Calculated properties

| Crystal | Symmetry | System | Theory | Result |
|---|---|---|---|---|
| PdPtSi2 | No. 11 | +2.25% shear strain between [010] and [001] | DFT (PBE) | mean distance to the nearest neighbour 2.444 Å; shortest distance from Pd to its first shell of neighbours 2.443 Å; longest distance from Pd to its first shell of neighbours 2.929 Å |
| WSe2 | - | sheet, +0.5% biaxial strain in its plane | DFT (PBEsol) | lowest optical phonon at the zone centre (negative if imaginary) 174.1 cm⁻¹ |